First-principles data

When Ba3ZrTi2O9 (P4mm) (+0.5% [001] uniaxial strain) is calculated with r2SCAN, the lattice constant a is 4.075 Å, the lattice constant c is 12.25 Å, the density is 6.063 g/cm³, the mean distance to the nearest neighbour is 2.158 Å, the shortest distance from O to its first shell of neighbours is 1.876 Å and the longest distance from O to its first shell of neighbours is 2.089 Å.

We ran GLLB-SC on CuTaS3 (Pnma) (-2.25% [001] uniaxial strain) and found that its electron effective mass is 0.95 m_e.

When Co2SiGe (Pmc21) (-1.6% [100] uniaxial strain) is calculated with PBEsol, the density of states within about 0.2 eV of the Fermi level is 0.693 states/eV per atom.

When InGaSeTe (R3m) is calculated with PBE+D3(BJ) (remark: without LO-TO splitting), the highest zone-center phonon is 245 cm-1.

When Sr3Si2P4 (C2/c) (fixed Sr3Si2As4 cell) is calculated with LDA, the hole mass (harmonic mean over directions) is 1.406 m_e.

We ran PBE on a sheet of InSbTe3 (+3% biaxial strain in its plane) and found that its mean distance to the nearest neighbour is 3.005 Å, its height between the outermost atoms is 7.023 Å, its shortest distance from Te to its first shell of neighbours is 2.961 Å and its longest distance from Te to its first shell of neighbours is 3.288 Å.

When In5GaP5Sb (P3m1) (on the lattice of In5GaAs5Sb) is calculated with r2SCAN, the calculated band gap is 0.00 eV.

We ran LDA on MoSSe (P-6m2) (-2.4% [1-100] uniaxial strain) and found that its volume is 18.0 Å³/atom.